Se on Si's site next to Te on Si's site in diamond cubic Si (space group Fd-3m) (net spin 1 μB at charge +1 and 0 μB at charge 0) was studied in HISS (remark: depends on the cell's size; such barriers missed their lab check, and real ones can be far lower), where its ΔEb for e⁻ capture (Marcus), initial charge state +1 equals 0.12 eV.

A defect pair of Mg at the Si position and a Si antisite on the C site (Mg_Si–Si_C) in 4H-silicon carbide (space group P63mc, hexagonal) (Si at the h site, C at the k site, total moment 1 μB for q = +1 and 0 μB for q = 0, metastable geometry for q = 0) was studied in DD-r2SCAN (remark: it has rearranged away from the named sites; one charge is never the lowest (negative U); other motions may carry the capture; such barriers missed their lab check, and real ones can be far lower), where its Marcus barrier height for hole trapping at the defect with charge 0 equals 0.04 eV.